tetragonal AlGaGe₄Sb₂ (I4̄) by PBEsol → longitudinal speed of sound in a polycrystal 4.464 km/s, transverse speed of sound in a polycrystal 2.566 km/s, elastic Debye temperature 286.1 K
monoclinic InGa₂Al₂BAs₆ (Cm) by PET-OMAD-S (machine-learned potential) → longitudinal speed of sound in a polycrystal 4.840 km/s, transverse speed of sound in a polycrystal 2.636 km/s, elastic Debye temperature 312.6 K
monoclinic TaNb₂WMo₄ (P2/m) by PBEsol → longitudinal speed of sound in a polycrystal 5.697 km/s, transverse speed of sound in a polycrystal 2.940 km/s, elastic Debye temperature 388.1 K
cubic Cs₂MnBr₆ (Fm3̄m) by PET-OMat-S (machine-learned potential) → longitudinal speed of sound in a polycrystal 1.738 km/s, transverse speed of sound in a polycrystal 0.940 km/s, elastic Debye temperature 93.74 K
monoclinic Mg₂HgZnSe₃S (Cm) by PBEsol → longitudinal speed of sound in a polycrystal 4.020 km/s, transverse speed of sound in a polycrystal 1.920 km/s, elastic Debye temperature 220.3 K
orthorhombic Sc₃RuGa₂Al₂Zn (Amm2) by PBEsol → longitudinal speed of sound in a polycrystal 5.701 km/s, transverse speed of sound in a polycrystal 3.135 km/s, elastic Debye temperature 403.4 K
cubic TiTaNbIr (F4̄3m) by SevenNet-0 (machine-learned potential) → longitudinal speed of sound in a polycrystal 4.569 km/s, transverse speed of sound in a polycrystal 1.361 km/s, elastic Debye temperature 181.2 K
cubic MgZrPdCu (F4̄3m) by PET-OMat-S (machine-learned potential) → longitudinal speed of sound in a polycrystal 4.677 km/s, transverse speed of sound in a polycrystal 2.167 km/s, elastic Debye temperature 282.4 K